{"compound": "Zr2Se", "space_group": "P-3m1", "system": "using the Zr2S cell parameters", "method": "WC", "average DOS within approximately ±0.2 eV of the Fermi level [states/eV per atom]": 0.421, "⟨vF⟩ [10⁵ m/s]": 3.353}
{"compound": "AgLi3Te", "space_group": "P63/m", "method": "hybrid DFT (HSE06)", "average DOS within approximately ±0.2 eV of the Fermi level [states/eV per atom]": 0.274}
{"compound": "Hf3CuN4", "space_group": "Pm-3m", "method": "hybrid DFT (HSE06)", "average DOS within approximately ±0.2 eV of the Fermi level [states/eV per atom]": 0.250}
{"compound": "VTaN", "space_group": "P-3m1", "system": "using the TaNbN cell parameters", "method": "OFR2", "average DOS within approximately ±0.2 eV of the Fermi level [states/eV per atom]": 0.613}